Calculated properties

crystal, case, functional, remark, AIE (cation rearranges) [eV], electron affinity at the fixed neutral geometry [eV], adiabatic electron affinity (EA_a) [eV], VDE of the anion [eV]
gaseous PdH(hfac), name: (hexafluoroacetylacetonato)hydridopalladium, B2GP-PLYP-D3(BJ)//ωB97X-D3(BJ), not checked against measurements, 7.60, 2.12, 2.51, 3.21